DFT results

Q: What does PBEsol give for a (010)-oriented surface of TiPdSi₂ (space group No. 11) (t_film = 3.5 Å)?
A: The density of states within about 0.2 eV of the Fermi level is 0.788 states/eV per atom.

Task: estimate the PBE result for a (100)-oriented surface of NiFe (space group No. 12) (t_film = 4.1 Å).
Answer: density of states within about 0.2 eV of the Fermi level 1.098 states/eV per atom, spin polarisation near the Fermi level -69.10 % and largest spin moment on one atom 2.775 μB

Q: What does WC give for hexagonal nickel(II) sulfide?
A: The density of states within about 0.2 eV of the Fermi level is 0.658 states/eV per atom and the mean Fermi velocity is 3.363 10⁵ m/s.

Task: estimate the PBE+D3(BJ) result for a (100)-oriented surface of Si₂CGe (space group No. 115) (t_film = 8.7 Å).
Answer: density of states within about 0.2 eV of the Fermi level 0.199 states/eV per atom

Q: What does r2SCAN+rVV10 give for a sheet of TiOBr (space group Pmmn) (2 layers)?
A: The density of states within about 0.2 eV of the Fermi level is 0.499 states/eV per atom.

Q: What does PW91 give for a sheet of HfTe2 (space group P-3m1) (2 layers)?
A: The density of states within about 0.2 eV of the Fermi level is 0.281 states/eV per atom.

Task: estimate the PBEsol result for a (110) film of NiPt (film thickness ~8 Å, {100}-oriented with respect to the parent cubic axes, Cu in place of the outermost Pt).
Answer: density of states within about 0.2 eV of the Fermi level 1.473 states/eV per atom, spin polarisation near the Fermi level -62.44 % and largest spin moment on one atom 0.688 μB

Q: What does WC give for a (111) film of CaCd₃ (~13 Å thick, outermost Ca replaced by La) (remark: doubtful)?
A: The density of states within about 0.2 eV of the Fermi level is 0.695 states/eV per atom.

Task: estimate the PBEsol result for the (10-10) surface of MnBi (space group P63/mmc) (7.3 Å film).
Answer: density of states within about 0.2 eV of the Fermi level 0.539 states/eV per atom and largest spin moment on one atom 3.414 μB

Q: What does LDA give for a sheet of Fe2SSe (space group P4mm) (1 layer)?
A: The density of states within about 0.2 eV of the Fermi level is 0.623 states/eV per atom.

Q: What does r2SCAN give for a (100)-oriented surface of ε-tricopper antimonide (t_film = 8.6 Å)?
A: The density of states within about 0.2 eV of the Fermi level is 0.192 states/eV per atom.

Q: What does PBEsol give for ordered Hf₀.₂Ti₀.₈N (space group No. 71)?
A: The density of states within about 0.2 eV of the Fermi level is 0.393 states/eV per atom.